Computed values

At the r2SCAN+U+rVV10 level, CrNaCs2Cl6 [P-3m1] shows a computed electronic band gap of 3.09 eV.
At the DFT (r2SCAN) level, Ga2Pd2Ca3 [Pbcm] shows a compression modulus of 59 GPa.
At the DFT (r2SCAN) level, Au4In3Sn3 [P3m1] (remark: metallic, and in good metals electrons carry most of the heat) shows a K/G of 4.43, a compressional wave velocity of 3.09 km s⁻¹, a shear wave velocity of 1.29 km s⁻¹, an average acoustic velocity of 1.46 km s⁻¹, a T_D of 151 K and a theoretical minimum κ_L of 0.38 W/m·K.
According to DFT (r2SCAN), La3TiO4Cl5 [Pnma] has an average Bader charge of La of 2.18 e, an average Bader charge of Ti of 2.30 e, an average Bader charge of O of -1.26 e and an average Bader charge of Cl of -0.76 e.